Calculated properties

compound & theory & remark & result \\
\hline
gas-phase reaction between MoCl$_4$ and SiH$_2$ yielding the insertion product Mo(SiH$_2$Cl)Cl$_3$ & ωB97M-V//ωB97X-D3(BJ) & this method missed its lab check on transition metals' reaction enthalpies & ΔH$_{rxn}$ at 298 K -238.5 kJ mol⁻¹; Gibbs free energy of reaction at 100 °C and 1 bar -185.2 kJ mol⁻¹; Gibbs free energy of reaction at 200 °C and 1 bar -170.2 kJ mol⁻¹; Gibbs free energy of reaction at 300 °C and 1 bar -155.2 kJ mol⁻¹; Gibbs free energy of reaction at 400 °C and 1 bar -140.2 kJ mol⁻¹ \\
gas-phase reaction Si(NMe2)3(NEtMe) → Si(NHMe)(NMe2)3 + C2H4 & CCSD(T)//PBE0-D3(BJ) & not checked against measurements & enthalpy of reaction at 298 K 78.5 kJ mol⁻¹ \\